DFT results

compound; space group; theory; result
monoclinic CuNi4O5; C2/m, no. 12; r2SCAN+rVV10; "crystallographic density D_x 6.94 g/cc; decomposition energy ΔE_d (compound minus competing phases) 22 meV atom⁻¹; energy of cohesion 4.91 eV/atom"
tetragonal K2Ag3InTe4; P4_2/mcm, no. 132; HSEsol; computed E_g 1.15 eV